With BEEF-vdW, we obtain for LaRuSn [C2/m] a density of states within about 0.2 eV of the Fermi energy of 0.456 states/eV per atom. Calculations on the (10$\bar{1}$0) surface plane of As$_2$CuZr$_6$ [P$\bar{6}$2m] (film 19.2 angstroms in thickness) with r2SCAN+SOC yield a density of states within about 0.2 eV of the Fermi energy of 0.893 states/eV per atom. Calculations on C$_2$Ga$_2$TaTi$_3$ [P3m1] with HSE06 yield a density of states within about 0.2 eV of the Fermi energy of 0.256 states/eV per atom. With HISS, we obtain for the (100) surface plane of Ag$_2$Au$_3$In [Pmmn] (film 7.2 angstroms in thickness) (remark: doubtful) a density of states within about 0.2 eV of the Fermi energy of 0.257 states/eV per atom.